Simulation summary

Ga₈NP₇ (R3, #146) / r2SCAN / computed occupied-unoccupied gap 0.164 eV
MoNi₃ (Pm-3n, #223) / HSE06 / computed occupied-unoccupied gap 0.056 eV
monoclinic ZrO2 (P21/c), Ru substituting for Zr, 1 in 8 / r2SCAN+D3(BJ) / computed occupied-unoccupied gap 0.543 eV
RhClI₂, substitutional selenium on the iodine site in a sheet, 1-in-16 replacement / PBEsol / computed occupied-unoccupied gap 0.473 eV
LaSbO₄ (lanthanum orthoantimonate) (C2/c, #15), substitutional phosphorus on the oxygen site (4-fold site), 1-in-16 replacement / mTASK / computed occupied-unoccupied gap 1.086 eV
trigonal Se (P3121), Mo substituting for Se, 3.7% Mo / r2SCAN (remark: doubtful: the moment doesn't fit the electron count, so bands are partly filled on this k-mesh) / computed occupied-unoccupied gap 0.000 eV
BaCoS₂O₈ (C2/m, #12), neutral vacancy on the oxygen sublattice (site 3 of 3), supercell of 36 atoms / PBEsol / computed occupied-unoccupied gap 0.168 eV
Mg₅ZnO₆ (P-3m1, #164), neutral vacancy on the magnesium sublattice (site 2 of 3), supercell of 48 atoms / revPBE0 / computed occupied-unoccupied gap 0.000 eV / total spin magnetic moment of the cell 2 μB / maximum local spin moment 0.295 μB
AgH₂SO₅ (P-1, #2), neutral vacancy on the hydrogen sublattice (site 1 of 2), supercell of 36 atoms / HSE06 / computed occupied-unoccupied gap 1.762 eV / total spin magnetic moment of the cell 1 μB / maximum local spin moment 0.580 μB
ordered In₀.₅Ga₀.₅Se (P-6m2, #187), neutral vacancy on the indium sublattice (next to 1 In and 3 Se), supercell of 48 atoms / LDA / computed occupied-unoccupied gap 0.000 eV
LiLa₂FeO₆ (R-3, #148), substitutional scandium on the iron site, 1-in-4 replacement / TPSSh (remark: not the ground state) / computed occupied-unoccupied gap 0.000 eV
Y₆RuI₁₀ (P-1, #2), neutral oxygen interstitial, supercell of 34 atoms / CAM-B3LYP / computed occupied-unoccupied gap 3.164 eV / total spin magnetic moment of the cell 0.000 μB / maximum local spin moment 0.230 μB
Ba₂V₃O₉ (P2₁, #4) / r2SCAN0 / computed occupied-unoccupied gap 4.152 eV / maximum local spin moment 0.817 μB
In₅GaNAs₅ (P1, #1) / AM05 / computed occupied-unoccupied gap 0.000 eV
Hf2C (Fd-3m), Nb substituting for Hf, 1 in 32 / r2SCAN / computed occupied-unoccupied gap 0.000 eV
Ag2Cr3TaS8 (R-3m), neutral Cr-on-Ag antisite, 28-atom cell / HSEsol / computed occupied-unoccupied gap 0.167 eV / total spin magnetic moment of the cell 23 μB / maximum local spin moment 3.743 μB
β-silicon nitride (P6₃/m, #176), substitutional platinum on the silicon site, 1-in-18 replacement / HISS / computed occupied-unoccupied gap 2.252 eV
ilmenite-type zinc metasilicate (R-3, #148), substitutional gold on the silicon site, 1-in-8 replacement / DD-r2SCANH / computed occupied-unoccupied gap 3.527 eV / total spin magnetic moment of the cell 1 μB / maximum local spin moment 0.398 μB
RbEuS₂O₈ (C2/c, #15), substitutional bromine on the oxygen site (site 2 of 4), 1-in-32 replacement / HSE06 / computed occupied-unoccupied gap 0.038 eV / total spin magnetic moment of the cell 25 μB / maximum local spin moment 6.253 μB
ordered Sn₀.₃₁₂₅Ge₀.₃₁₂₅Si₀.₃₇₅ (P1, #1), neutral vacancy on the tin sublattice (site 3 of 5), supercell of 32 atoms / PBEsol+D3(BJ) / computed occupied-unoccupied gap 0.000 eV
W₃MoSe₂Te₆ (P3m1, #156), neutral tungsten self-interstitial, supercell of 36 atoms / HSE06 (remark: doubtful: the cells may differ in a second way, such as a distortion that only some of them made, so their differences needn't come from the stated change) / computed occupied-unoccupied gap 0.000 eV
CsNa₂Bi (R-3m, #166), neutral bismuth antisite on the sodium site, supercell of 32 atoms / r2SCAN / computed occupied-unoccupied gap 0.055 eV
Ga2Al2NP3 (P3m1), neutral N-on-Al antisite (next to 4 P), 32-atom cell / SOGGA11-X / computed occupied-unoccupied gap 0.000 eV
In₄Ga₃Sb₇ (Imm2, #44), neutral vacancy on the antimony sublattice (site 7 of 7), supercell of 28 atoms / LDA / computed occupied-unoccupied gap 0.000 eV